Benchmark for ClF3 (Pnma)

Density
- calculated, DFT (r2SCAN): 2.58 g/cm³
- calculated, r2SCAN+rVV10: 2.78 g/cm³
- measured: 2.53 g/cm³ (solid, 153 K)